{"formula": "γ-Sn₃N₄", "xc": "DFT (r2SCAN)", "shear modulus (Hill average) [GPa]": 107.3, "Young's modulus (Hill average) [GPa]": 270.3, "elastic constant C11 [GPa]": 282.6, "elastic constant C12 [GPa]": 139.4, "elastic constant C44 [GPa]": 140.8, "Poisson's ratio (Hill average)": 0.259, "experimental value": "shear modulus 64 GPa (γ, spinel, nanoindentation)"}
{"formula": "ordered InP₀.₈Sb₀.₂", "sg": "I-4", "xc": "GFN1-xTB (tight binding)", "shear modulus (Hill average) [GPa]": 20.34, "Young's modulus (Hill average) [GPa]": 55.11, "elastic constant C11 [GPa]": 85.47, "elastic constant C12 [GPa]": 49.36, "elastic constant C13 [GPa]": 54.25, "elastic constant C33 [GPa]": 82.92}
{"formula": "Ni₁₆Rh₃IrW₄", "sg": "P-43m", "xc": "MACE-MPA-0 (machine-learned potential)", "shear modulus (Hill average) [GPa]": 135.2, "Young's modulus (Hill average) [GPa]": 352.5, "highest zone-centre vibration of the computed cell [cm⁻¹]": 399.3, "energy of mixing from WRhNi4 and WIrNi4 in the F-43m structure [meV/atom]": -0.041, "Poisson's ratio (Hill average)": 0.304, "longitudinal speed of sound in a polycrystal [km/s]": 6.190}
{"formula": "NiHfY", "sg": "P4/nmm", "xc": "MACE-MPA-0 (machine-learned potential)", "shear modulus (Hill average) [GPa]": 30.01, "Young's modulus (Hill average) [GPa]": 79.89, "elastic constant C11 [GPa]": 119.1, "elastic constant C12 [GPa]": 64.92, "elastic constant C13 [GPa]": 52.40, "elastic constant C33 [GPa]": 131.4}
{"formula": "Ti3HfCN3", "sg": "Amm2", "xc": "SevenNet-l3i5 (machine-learned potential)", "shear modulus (Hill average) [GPa]": 147.8, "Young's modulus (Hill average) [GPa]": 373.3, "Poisson's ratio (Hill average)": 0.263}
{"formula": "Ga5AlP4As2", "sg": "Pm", "xc": "GFN1-xTB (tight binding)", "shear modulus (Hill average) [GPa]": 32.80, "Young's modulus (Hill average) [GPa]": 84.30, "Poisson's ratio (Hill average)": 0.285, "Vickers hardness (empirical estimate) [GPa]": 4.952}
{"formula": "ordered Cs₀.₅Rb₀.₅HCl₂", "sg": "I422", "xc": "PET-OMat-S (machine-learned potential)", "shear modulus (Hill average) [GPa]": 5.15, "Young's modulus (Hill average) [GPa]": 13.33, "elastic constant C11 [GPa]": 17.66, "elastic constant C12 [GPa]": 10.71, "elastic constant C13 [GPa]": 6.37, "elastic constant C33 [GPa]": 16.38}
{"formula": "TiInNi2O6", "sg": "R3", "xc": "PET-OMat-S (machine-learned potential)", "shear modulus (Hill average) [GPa]": 28.51, "Young's modulus (Hill average) [GPa]": 80.65, "highest zone-centre vibration of the computed cell [cm⁻¹]": 640.4, "energy of mixing from InNiO3 and TiNiO3 in the R3c structure [meV/atom]": 7.471, "Poisson's ratio (Hill average)": 0.414, "longitudinal speed of sound in a polycrystal [km/s]": 5.815}
{"formula": "K2TeI3Br", "sg": "Fmm2", "xc": "hybrid DFT (HSE06)", "shear modulus (Hill average) [GPa]": 3.75, "Young's modulus (Hill average) [GPa]": 9.73, "energy of mixing from K2TeI4 and K2TeBr4 in the I4/mmm structure [meV/atom]": 5.307, "Poisson's ratio (Hill average)": 0.295, "longitudinal speed of sound in a polycrystal [km/s]": 1.901, "transverse speed of sound in a polycrystal [km/s]": 1.024}
{"formula": "Ir₃Ca₅O₁₂", "sg": "P-62m", "xc": "SevenNet-l3i5 (machine-learned potential)", "shear modulus (Hill average) [GPa]": 54.46, "Young's modulus (Hill average) [GPa]": 139.8, "elastic constant C11 [GPa]": 163.8, "elastic constant C12 [GPa]": 73.20, "elastic constant C13 [GPa]": 58.00, "elastic constant C33 [GPa]": 283.0}
{"formula": "TiNbAlN", "sg": "P-6m2", "xc": "SevenNet-l3i5 (machine-learned potential)", "shear modulus (Hill average) [GPa]": 74.29, "Young's modulus (Hill average) [GPa]": 195.3, "elastic constant C11 [GPa]": 265.1, "elastic constant C12 [GPa]": 119.3, "elastic constant C13 [GPa]": 128.3, "elastic constant C33 [GPa]": 297.9}
{"formula": "ordered PbSnSe₀.₅Te₀.₇₅S₀.₇₅", "sg": "C2/m", "xc": "PET-OMAD-S (machine-learned potential)", "shear modulus (Hill average) [GPa]": 24.54, "Young's modulus (Hill average) [GPa]": 62.88, "highest zone-centre vibration of the computed cell [cm⁻¹]": 184.3, "Poisson's ratio (Hill average)": 0.281, "longitudinal speed of sound in a polycrystal [km/s]": 3.361, "transverse speed of sound in a polycrystal [km/s]": 1.854}